DFT results

Q: What does DFT-LDA give for strontianite (SrCO3) (Pnma)?
A: The conduction-band effective mass is 1.00 m0.

Q: What does PBEsol+D3 give for SiS2-type BeCl<sub>2</sub> ((001) biaxial strain, ε<sub>∥</sub> = +3.6%, ε<sub>⊥</sub> = 0)?
A: The conduction-band effective mass is 0.37 m0.

Q: What does PBE+D3(BJ) give for ordered Bi<sub>2</sub>S<sub>1.5</sub>Te<sub>1.5</sub> (R3m) (+2% [1-100] uniaxial strain, lateral dimensions fixed) (remark: doubtful)?
A: The conduction-band effective mass is 0.26 m0.

Task: estimate the r²SCAN result for quartz (SiO<sub>2</sub>) (P3<sub>1</sub>21) ((0001) plane strained biaxially by +1.2%).
Answer: conduction-band effective mass 0.50 m0
As measured, SiO2 (amorphous) has an electron mass of 0.5 m_e (film, tunnelling effective mass, thermally grown thin oxide, Fowler-Nordheim tunnelling).

Q: What does GGA-PBE give for Hf4SO7 (P1) (remark: doubtful)?
A: The conduction-band effective mass is 1.17 m0.

Q: What does vdW-DF-cx give for MgSb<sub>2</sub>TiS<sub>6</sub> (R3)?
A: The conduction-band effective mass is 1.22 m0.

Task: estimate the r²SCAN result for Ge5Si11 (Pm) (+0.5% biaxial strain in the (001) plane).
Answer: conduction-band effective mass 0.27 m0

Q: What does GGA-PBE give for LaYAl2O6 (I-42m)?
A: The conduction-band effective mass is 0.65 m0.

Q: What does vdW-DF give for CsLuS<sub>2</sub> (R-3m)?
A: The conduction-band effective mass is 0.48 m0.

Task: estimate the PBE+D3(BJ) result for ordered MoS<sub>0.5</sub>Se<sub>1.5</sub> (P3m1).
Answer: conduction-band effective mass 0.54 m0

Task: estimate the r²SCAN result for RbH<sub>8</sub>InN<sub>4</sub> (P4/n).
Answer: conduction-band effective mass 0.42 m0

Q: What does GGA-PBE give for ferroelectric LiNbO<sub>3</sub> (remark: doubtful)?
A: The conduction-band effective mass is 1.14 m0.